DFT results

formula; space group; system; method; remark; A_iso(⁵⁵Mn) [MHz]; A_aniso(⁵⁵Mn) (A∥ = A_iso + 2A_aniso) [MHz]
wurtzite gallium nitride; P6₃mc, no. 186; Mn atom occupying a Ga lattice site adjacent to the H interstitial (Mn_{Ga}–Hᵢ), charge +1, spin 2, about Cs symmetry, nucleus: Mn with 4 N at 1.89 to 2.43 Å, 1 H at 1.94 Å and 2 Ga at 2.72 Å, part of the defect and with the most spin; DD-PBE0 on HSE06 geometries; "transition-metal guests' couplings missed their lab check; the orbital term is left out, and may be large"; 30.7; 21.4
rutile TiO2; P42/mnm; Mn on Ti's site, charge 0, spin 3/2, about D2h symmetry, nucleus: Mn with 6 O at 1.90 to 1.93 Å, part of the defect and with the most spin; HSE06; "transition-metal guests' couplings missed their lab check; the orbital term is left out, and may be large"; -128; 3.05